DFT results

r2SCAN gives the Ba2Sb2O7 (211) surface in Imma a surface energy per unit area of 1.12 J m⁻².

r2SCAN+U+rVV10 predicts that popovite (Cu5O2(AsO4)2) has a theoretical density of 5.42 g/cm³ and a ΔE vs. competing phases of 12 meV atom⁻¹.

HSE06 with spin-orbit coupling where it matters, at 300 K gives AgSbTeO6 in P-31c an electron density-of-states effective mass (HSE06) of 0.36 m0.

an optimally tuned hybrid with spin-orbit coupling predicts that SnO(SO4) in C2/c has a calculated band-gap energy of 6.29 eV.